## F dopant at the O site of amorphous Ga-Zn-O with cation ratio Ga:Zn = 1:1, in place of an O atom that was bonded to Ga at 1.83 and 1.88 Å and Zn at 1.99 Å, Fermi level at the bottom of the conduction band, with 1/2 F2 and 1/2 O2 as references
HSE06 results
remark: a learned potential made the glass; not checked against measurements; one site in one model; includes a lasting rearrangement of the glass
formation energy of the defect in the -1 charge state: 0.03 eV

## Al1 Zr1 (Cmcm), Zr excess of 0.2 at.%
RPBE + transition-state theory with r²SCAN vibrations results
remark: the same calculation in r2SCAN missed its lab check on diffusion in compounds; a lower path may exist
local Arrhenius slope at 300 °C, as an activation energy, of the net-transport (not tracer) diffusivity of Al in the a direction: 2.67 eV
log10 D_Al (cm²/s) at 100 °C, ∥ a, net transport, not tracer: -39.5
log10 D_Al (cm²/s) at 300 °C, ∥ a, net transport, not tracer: -27.0
log10 D_Al (cm²/s) at 400 °C, ∥ a, net transport, not tracer: -23.5

## cyclo-CH(SiH)CHCHCHCH adsorbed on the Co/Si-terminated CoSi(100) surface
RPBE//rev-vdW-DF2 results
remark: the same calculation in rev-vdW-DF2 missed its lab check
formation energy w.r.t. SiH4(g) + CH4(g) + H2(g): 6.06 eV

## free-standing (110) slab of polar orthorhombic (Pca21) ZrO2 with 8 cation layers, c as the polar axis, 2 O removed from each side per 37 Å² cell, 2 F added for every O removed
r²SCAN+rVV10 results
remark: not checked against measurements
ECN of cation layer 1 from each surface, averaged over the two sides: 5.5
ECN of cation layer 2 from each surface, averaged over the two sides: 6.45
ECN of cation layer 3 from each surface, averaged over the two sides: 6.5
ECN of cation layer 4 from each surface, averaged over the two sides: 6.6